Simulation summary

Formula  Space group  Case  Functional  Mean NN distance [angstrom]  Slab thickness between the outermost nuclei [angstrom]  Minimum interatomic distance [angstrom]
(001) CuO8P2Zn2 surface  P-1, no. 2  12.3 Å slab  HSE06 hybrid DFT  1.626  10.68  1.514